At the r2SCAN level, ScTaO₄ (Pc, #7) ((010) plane strained biaxially by +2%, remaining dimensions unchanged) (remark: doubtful) shows an E_strained − E_unstrained of 7.150 meV atom⁻¹.
At the PBE level, Sn₂GeSi₃N₈ (Pm, #6) (+1.5% shear deformation between [010] and [100]) shows an E_strained − E_unstrained of 0.419 meV atom⁻¹ and a shear stress component of 0.683 GPa.
According to LDA, ordered Mg₀.₅Zn₀.₅O (R-3m, #166) ([0001] axis strained uniaxially by -1%) has an E_strained − E_unstrained of 0.868 meV atom⁻¹ and a uniaxial tensile stress (negative in compression) of -2.971 GPa.
At the PBE level, alpha-quartz SiO₂ (P3₂21, #154) ([1-100] axis strained uniaxially by +3%) shows an E_strained − E_unstrained of 2.838 meV atom⁻¹ and a uniaxial tensile stress (negative in compression) of 2.361 GPa.
At the LDA level, GeY₂Sb₂Te₇ (P3m1, #156) ((0001) in-plane biaxial strain of -3%) shows an E_strained − E_unstrained of 15.04 meV atom⁻¹ and a mean in-plane normal stress in the tension-positive convention of -2.745 GPa.
At the PBE level, ordered Hf₀.₂₅Zr₀.₇₅O₂ (Amm2, #38) ([010] axis strained uniaxially by +1.5%) shows an E_strained − E_unstrained of 1.549 meV atom⁻¹ and a uniaxial tensile stress (negative in compression) of 2.961 GPa.
According to PET-OMAD-S (machine-learned potential), HfZrO4 (P21) (-1.2% biaxial strain in the (001) plane) has an E_strained − E_unstrained of 3.836 meV atom⁻¹ and a mean in-plane normal stress in the tension-positive convention of -4.572 GPa.
At the LDA level, litharge (PbO) ((001) in-plane biaxial strain of +1.5%) shows an E_strained − E_unstrained of 3.522 meV atom⁻¹ and a mean in-plane normal stress in the tension-positive convention of 1.965 GPa.
At the PBEsol level, ordered Ga₀.₈₇₅Al₀.₁₂₅N (P3m1, #156) ((0001) in-plane biaxial strain of +2%) shows an E_strained − E_unstrained of 11.46 meV atom⁻¹ and a mean in-plane normal stress in the tension-positive convention of 8.031 GPa.
At the PET-MAD-S 1.6 (machine-learned potential) level, LaNbSe₄ (I4₁/a, #88) ((001) in-plane biaxial strain of -3%) shows an E_strained − E_unstrained of 12.34 meV atom⁻¹ and a mean in-plane normal stress in the tension-positive convention of -2.320 GPa.
At the PET-OMat-S (machine-learned potential) level, WCr₂B₃ (Amm2, #38) ((001) in-plane biaxial strain of -1%) shows an E_strained − E_unstrained of 3.176 meV atom⁻¹ and a mean in-plane normal stress in the tension-positive convention of -5.620 GPa.
At the BLYP+D3 level, PbMg2SeTe2 (Imm2) (+1% uniaxial strain along [010]) shows an E_strained − E_unstrained of 0.142 meV atom⁻¹ and a uniaxial tensile stress (negative in compression) of 0.097 GPa.
At the MACE-MPA-0 (machine-learned potential) level, In2Ga2SbBi3 (Pm) (-3.6% biaxial strain in the (001) plane) shows an E_strained − E_unstrained of 5.751 meV atom⁻¹ and a mean in-plane normal stress in the tension-positive convention of -0.747 GPa.
At the MACE-MPA-0 (machine-learned potential) level, InAl₂P₃ (P3m1, #156) ([1-100] axis strained uniaxially by -1%) shows an E_strained − E_unstrained of 0.754 meV atom⁻¹ and a uniaxial tensile stress (negative in compression) of -1.063 GPa.
According to PET-OMAD-S (machine-learned potential), NbAs (I4₁md, #109) ((001) in-plane biaxial strain of -2%) has an E_strained − E_unstrained of 11.27 meV atom⁻¹ and a mean in-plane normal stress in the tension-positive convention of -5.259 GPa.
According to SevenNet-0 (machine-learned potential), Mg₂Ge₂N₃Cl₃ (R3, #146) ((10-10) plane strained biaxially by +3.6%, remaining dimensions unchanged) has an E_strained − E_unstrained of 15.30 meV atom⁻¹ and a mean in-plane normal stress in the tension-positive convention of 2.309 GPa.
At the PBE+D3(BJ) level, ordered CdTe₀.₇₅Se₀.₂₅ (P-43m, #215) ((111) plane strained biaxially by +3%, remaining dimensions unchanged) shows an E_strained − E_unstrained of 16.49 meV atom⁻¹ and a mean in-plane normal stress in the tension-positive convention of 2.458 GPa.
According to PET-OMat-S (machine-learned potential), hexagonal Gd₂O₃ ((0001) plane strained biaxially by +2%, remaining dimensions unchanged) has an E_strained − E_unstrained of 12.26 meV atom⁻¹ and a mean in-plane normal stress in the tension-positive convention of 6.425 GPa.
According to EAM (force field), W2Mo (Cmme) (+2.4% biaxial strain in the (001) plane) has an E_strained − E_unstrained of 27.63 meV atom⁻¹ and a mean in-plane normal stress in the tension-positive convention of 11.12 GPa.
According to PET-OMat-S (machine-learned potential), LiCo3O6 (C2/m) (+1% biaxial strain in the (001) plane) has an E_strained − E_unstrained of 2.071 meV atom⁻¹ and a mean in-plane normal stress in the tension-positive convention of 3.243 GPa.
At the PBE+D3(BJ) level, SnSb₂O₆ (R3, #146) ([11-20] axis strained uniaxially by +1%) shows an E_strained − E_unstrained of 0.068 meV atom⁻¹ and a uniaxial tensile stress (negative in compression) of 0.172 GPa.
At the SevenNet-l3i5 (machine-learned potential) level, Ca₆MgTl (R-3m, #166) ((0001) in-plane biaxial strain of -3%) shows an E_strained − E_unstrained of 7.832 meV atom⁻¹ and a mean in-plane normal stress in the tension-positive convention of -1.186 GPa.
According to PBE, ordered BeSe₀.₇₅S₀.₂₅ (P-43m, #215) ((111) in-plane biaxial strain of -2%) has an E_strained − E_unstrained of 8.393 meV atom⁻¹ and a mean in-plane normal stress in the tension-positive convention of -4.139 GPa.
At the PBE level, Hf3Zr3Ti2O16 (C2) (+0.5% biaxial strain in the (010) plane) shows an E_strained − E_unstrained of 0.462 meV atom⁻¹ and a mean in-plane normal stress in the tension-positive convention of 1.609 GPa.
According to MACE-MPA-0 (machine-learned potential), Ta2Ru2Ni3Si8 (R3m) (+1.5% biaxial strain in the (0001) plane) has an E_strained − E_unstrained of 2.555 meV atom⁻¹ and a mean in-plane normal stress in the tension-positive convention of 1.795 GPa.
At the Stillinger-Weber (force field) level, ordered ZnSe₀.₂Te₀.₈ (Imm2, #44) ((001) in-plane biaxial strain of +1.5%) shows an E_strained − E_unstrained of 3.151 meV atom⁻¹ and a mean in-plane normal stress in the tension-positive convention of 1.219 GPa.
According to PET-OMat-S (machine-learned potential), Cs₂CoSe₂ (Ibam, #72) ((100) in-plane biaxial strain of +0.8%) (remark: not the ground state) has an E_strained − E_unstrained of 0.517 meV atom⁻¹ and a mean in-plane normal stress in the tension-positive convention of 0.277 GPa.
At the PET-MAD-S 1.6+D3(BJ) (machine-learned potential) level, ordered WS₀.₂₅Se₁.₇₅ (P3m1, #156) (uniaxially strained by +3.6% along [1-100], zero transverse strain) shows an E_strained − E_unstrained of 15.41 meV atom⁻¹ and a uniaxial tensile stress (negative in compression) of 6.449 GPa.
According to MACE-MPA-0 (machine-learned potential), rutile RuO₂ ((001) in-plane biaxial strain of +2.4%) has an E_strained − E_unstrained of 8.502 meV atom⁻¹ and a mean in-plane normal stress in the tension-positive convention of 5.137 GPa.
At the PBE level, Si3Ge5 (P-43m) (-0.5% biaxial strain in the (001) plane) shows an E_strained − E_unstrained of 0.460 meV atom⁻¹ and a mean in-plane normal stress in the tension-positive convention of -0.665 GPa.
At the MACE-MPA-0+D3(BJ) (machine-learned potential) level, Cu₂InAlO₄ (P-3m1, #164) ([1-100] axis strained uniaxially by +1.2%) shows an E_strained − E_unstrained of 0.709 meV atom⁻¹ and a uniaxial tensile stress (negative in compression) of 1.574 GPa.
According to PBE, AlInGa₂O₆ (P-3m1, #164) ((10-10) in-plane biaxial strain of -0.75%) has an E_strained − E_unstrained of 1.016 meV atom⁻¹ and a mean in-plane normal stress in the tension-positive convention of -1.812 GPa.